We ran HSE06 (relaxed in HSE06) on (N<sub>2</sub>)_i in amorphous In–Ga–Zn–O (In:Ga:Zn = 3:1:2) (remark: a learned potential made the glass; not checked against measurements; a lower hop is often missed; one hop doesn't show how mobile it is) and found that its standard deviation over sites beside voids of the lowest single-hop barrier (charge 0, N2 moves to another place) is 0.86 eV.